{"formula": "Ru(0001)-(2×2) with 0.25 ML of O in hcp sites", "case": "surface Ru atom (bonded to 9 Ru, and to Cl of the adsorbate; 1.2 Å below the adsorbate-free surface's top heavy atom; one of 3 alike) beside the adsorbed product of the step HfCl4 → HfCl3* + Cl*, adsorbate coverage of 0.99 per nm²", "xc": "r²SCAN on r²SCAN+rVV10 geometries", "remark": "the product may have lower forms", "ground-state QTAIM charge of Ru [e]": 0.12, "Bader atomic charge q(Ru) in the core-hole final state, hole charge counted [e]": -0.17, "range of initial-state Ru 3d5/2 core-level shifts among like atoms (max − min) [eV]": 0.14}
{"formula": "pristine RuAl(110)", "case": "surface Ru atom (bonded to 6 Al and 4 Ru, and to Mo of the adsorbate; 0.3 Å below the adsorbate-free surface's top heavy atom) beside intact adsorbed MoF6, adsorbate coverage of 1.00 per nm²", "xc": "r²SCAN on r²SCAN+rVV10 geometries", "remark": "partly dissociated, with a bond stretched by over 18%; at best metastable, as a reacted form is lower", "ground-state QTAIM charge of Ru [e]": -1.47, "Bader atomic charge q(Ru) in the core-hole final state, hole charge counted [e]": -1.48}